Computed values

N on O's site near the interface of amorphous SiO₂ on amorphous InGaZnO₄ (model 2), d_int = 3.5 Å (in a-InGaZnO₄, from interface #2) by TASK (remark: one site in one model; one charge is only metastable; the glass itself may hold the carrier; includes a wider rearrangement of the stack; the same calculation in HSE06 missed its lab check) -> +1/0 CTL referenced to the VBM of amorphous InGaZnO₄ -0.61 eV